Computed values

With r²SCAN, we obtain for Al at the fcc Cu Σ13 (320)[001] symmetric tilt boundary (substituting for Cu 1.3 Å from the boundary plane, one solute atom per 0.69 nm²) (remark: this method missed its lab check) an energy of the segregated solute minus that of the solute on a substitutional site in bulk Cu of -0.05 eV.